With DFT-PBEsol, we obtain for Al2 As1 P1 (R3m, #160) a hole effective mass m$_{h}$* harmonically averaged over directions of 0.277 mₑ, a Hill shear modulus of 42.28 GPa, a Hill-averaged Young's modulus of 107.7 GPa, an elastic modulus C$_{11}$ of 143.8 GPa and an elastic modulus C$_{12}$ of 51.38 GPa.
With DFT-PBE, we obtain for Ge1 Pt2 Si1 (Pmc2$_{1}$, #26) an average volume per atom of 16.2 Å³/atom.
With PBE+D3(BJ), we obtain for Ga1 In1 Se2 (R3m, #160) an average volume per atom of 26.7 Å³/atom.
Calculations on In1 O4 Sc1 Zn1 (R3m, #160) (+3% biaxial strain in the (0001) plane) with DFT-PBEsol yield a calculated largest E$_{g}$ near the Fermi energy of 1.621 eV and a calculated energy separation between the highest filled and lowest empty states of 1.621 eV.
Calculations on a (110) film of InAs (about 9 Å thick) with HSE03 yield a calculated electronic band gap of 1.36 eV.
Calculations on a Co1 Ni1 Si4(11-20) slab (R-3m, #166) (film thickness 7.5 Å) with rev-vdW-DF2 yield an electronic density of states near the Fermi level (within about 0.2 eV) of 0.389 states/eV per atom.
Calculations on a (001) film of AuSn4 (about 10 Å thick, with Bi for the outermost Sn) with DFT-PBEsol yield an electron work function of 3.90 eV.
Calculations on Hg replacing Na in rock-salt sodium fluoride (Fm-3m, #225) (1/16 substitution) with DFT-PBE yield a lattice constant a of 4.763 Å, an average bond length at the dopant site (6 nearest neighbors) of 2.548 Å and a ΔV/V (per-atom volumes) of 4.430 %.
Calculations on As4 Ge3 O2 Si1 (P1, #1) with MACE-MPA-0 (machine-learned potential) yield a polycrystalline shear wave velocity of 2.229 km/s and a Debye temperature from elastic constants of 260.9 K.
Calculations on a Ga1 In1 P2(11-20) slab (P3m1, #156) (film thickness 6.0 Å) with hybrid DFT (HSE06) yield an ionization energy of 5.95 eV.
Calculations on H2 Li8 N1 P1 (I-4, #82) with PET-MAD-S 1.6 (machine-learned potential) yield a bulk modulus B of 34 GPa.
With DFT-PBE, we obtain for Al1 Ga2 N4 Sc1 (Cm, #8) a CBM effective mass of 0.36 mₑ.
Calculations on a Cd1 Te2 Zn1(11-20) slab (P3m1, #156) (film thickness 6.8 Å) with PET-MAD-S 1.6 (machine-learned potential) yield a surface energy γ of 0.28 J/m².
Calculations on a TiSi2-type titanium digermanide(100) slab (film thickness 3.8 Å) with PW91 yield an electron work function of 4.13 eV.
With DFT (r2SCAN), we obtain for GaAlN2 (R3m) an average volume per atom of 10.9 Å³/atom.
Calculations on Ge replacing Ga (next to 1 Ga, 1 S and 2 Te) in a sheet of Ga4 S1 Se1 Te2 (6.25% Ge-doped) with DFT-PBE yield an electron work function of 3.96 eV.